DFT results

We ran rev-vdW-DF2 on AlBCTe in P3m1, #156 and found that its formation energy per atom is 0.48 eV atom⁻¹. When B1 cesium iodide (ε_biax = +3% in the (001) plane, all other strains zero) is calculated with LAK, the lowest optical phonon frequency at Γ (imaginary shown as negative) is 55.67 cm⁻¹.